Simulation summary

## WMoSe4 (#187)
HSE06 hybrid DFT results
complexity factor of the holes in HSE06: 1.1
density-of-states mass of the holes in HSE06: 0.75 mₑ
hole mass in HSE06, in the lightest direction: 0.59 mₑ
hole mass in HSE06, in the heaviest direction: 1.31 mₑ
least vertical distance from the holes' band to the next, near its edge, in HSE06: 0.40 eV
assured complexity factor of the holes in HSE06: 1.1